Computed values

1. InSbO3, 2D form: sX-LDA ionization potential 6.4 eV
2. monoclinic GeO2(001), 7.0 Å thick film: PBEsol ionization potential 7.7 eV
3. SnGeO3 (P21/c), sheet, 2 layers: vdW-DF3-opt2 ionization potential 6.1 eV
4. In8Te2Se3S3 (Cm, no. 8), 2D form, 2 monolayers: HSE06+D3(BJ) (remark: doubtful) ionization potential 5.8 eV
5. CdZnO2(010) (Cmc2_1, no. 36), 6.3 Å thick film: r2SCAN+SOC ionization potential 5.5 eV
6. HfZrSSe3 (Cm, no. 8), 2D form, 3 monolayers: r2SCAN+D3(BJ) (remark: doubtful) ionization potential 6.0 eV
7. Pb5S2SeTe2 (C2/m), (010) surface, 6.5 Å film: HISS ionization potential 4.8 eV
8. Nb3TeCl7 (P-3m1), sheet, 1 layer: HISS (remark: doubtful) ionization potential 6.4 eV